Calculated properties

HfPt$_{2}$S$_{2}$Se$_{4}$ (No. 12), 2D form, 2 layers; r2SCAN+D3(BJ); VBM depth below vacuum 5.79 eV
SrAuP (P-6m2), (11-20) surface, 6.4 Å film; vdW-DF2; density of electronic states g(E) within roughly 0.2 eV on either side of the Fermi level 0.161 states/eV per atom
Ca2MgSe3 (Immm), (100) surface, 8.1 Å film; PET-OMat-S+D3(BJ) (machine-learned potential); γ$_{surf}$ 0.99 J/m²
SrPtAu$_{11}$ (No. 2), nickel on the gold site (next to 11 Au, 1 Pt and 1 Sr), 1 in 22; r2SCAN; ΔE$_{sub}$ 0.79 eV